{"compound": "NH-covered Si-terminated TiSi(210) surface (cell axes b < c < a)", "system": "A = 0.97 nm²", "method": "r2SCAN+rVV10//rev-vdW-DF2", "remark": "not checked against measurements", "E_f per adsorbate at 12.3 nm⁻² (average, referenced to NH3(g) and H2(g)) [eV]": -0.43}
{"compound": "CCHCH2CCCH2CHC/Rh(211)", "method": "rev-vdW-DF2", "remark": "this method missed its lab check", "formation energy relative to CH4(g) and H2(g) [eV]": 7.17}